We ran r²SCAN on Hf2CrCo3 [R-3m] and found that its volume per atom is 14.2 Å³/atom.
We ran r²SCAN on NaGdSiS4 [P2_1] and found that its volume per atom is 22.9 Å³/atom.
We ran r2SCAN+rVV10 on BaLaPt2Sb2 [P-3m1] and found that its volume per atom is 27.4 Å³/atom.
We ran r²SCAN on Pt8Zn2Ge [C2/m] and found that its volume per atom is 15.0 Å³/atom.
We ran r²SCAN on Ag5AtF4 [C2/m] and found that its volume per atom is 17.0 Å³/atom.
When CaZnIn [Pnma] is calculated with r²SCAN, the volume per atom is 23.6 Å³/atom.
When YPd4Au2 [I4/mmm] is calculated with r²SCAN, the volume per atom is 17.6 Å³/atom.
When Na2BaSiO4 [I-42m] is calculated with r²SCAN, the volume per atom is 14.1 Å³/atom.
When CaAu4Si2 [Cmmm] is calculated with r²SCAN, the volume per atom is 18.6 Å³/atom.
When Mg3Ir3CuGa2 [P-62m] is calculated with r²SCAN, the volume per atom is 14.5 Å³/atom.
We ran r²SCAN on ZrVMn4 [R3m] and found that its volume per atom is 15.3 Å³/atom.
When Sc8Co2Ag [Imm2] is calculated with r²SCAN, the volume per atom is 20.2 Å³/atom.
When Li2PbTa2O7 [I4/mmm] is calculated with r²SCAN, the volume per atom is 11.9 Å³/atom.
When Sc3RhPdGa3Ge [P-6] is calculated with r²SCAN, the volume per atom is 17.3 Å³/atom.
We ran r2SCAN+rVV10 on Ca2ZnBiSb [Cmc2_1] and found that its volume per atom is 28.3 Å³/atom.
When C30H30O4 [P-1] is calculated with r2SCAN+rVV10, the volume per atom is 8.6 Å³/atom.